First-principles data

Cl hopping along the coincidence-site interface of Ir(111) with Si-terminated cubic 3C-SiC(111), lattices matched 4:3 by surface cells, in-plane rotation 30°, SiC lattice strained to fit by 1.9% and 1.9% / r²SCAN (remark: this method missed its lab check; an idealized interface) / Em(Cl_Ir–V_Ir) along [-101]: 3.67 eV / Em(Cl_Ir–V_Ir) along [1-21]: 3.67 eV
Cl diffusion along the coincidence interface of Ir(111) with bcc Ta(110), 6:5 lattice match, 19.5° rotation, strains of 0.8% and -1.3% in Ta / GGA-PBEsol (remark: the same calculation in r2SCAN missed its lab check; an idealized interface; metastable, as the host can rebuild around the defect) / Em(Cl_Ir–V_Ir) along [-101]: 2.84 eV / Em(Cl_Ir–V_Ir) along [1-21]: 3.17 eV